Computed values

r2SCAN with HSE06's shift predicts that melt-quenched amorphous Ge$_{38}$Sb$_{15}$Te$_{47}$ (remark: a learned potential made the glass) has a n (λ = 1550 nm) of 5.039.
r2SCAN with HSE06's shift gives amorphous Ge26S74 (remark: a learned potential made the glass) a n (λ = 1550 nm) of 2.034.